{"formula": "hydroxylated anatase TiO2(001), with 4.7 terminal OH per nm²", "case": "surface Ti atom (bonded to 5 O, and to O of the adsorbate; 1.5 Å below the adsorbate-free surface's top heavy atom) beside adsorbed atomic O, coverage 0.78 per nm²", "xc": "r²SCAN ΔSCF on r²SCAN+rVV10 geometries", "remark": "the real surface's full reconstruction is left out; its calibration, in a metal, may not carry over; a bond of the surface opens; less sure for a transition metal in a compound", "Ti 2p3/2 core-level binding energy (CLBE, from the surface's pre-adsorption vacuum level, aligned to one measured peak) [eV]": 463.15}